First-principles data

Q: What does SOGGA give for Co3 Zn1(110) surface (P4/mmm) (slab thickness = 3.6 Å) (remark: doubtful)?
A: The spin polarisation near the Fermi level is -70.50 %.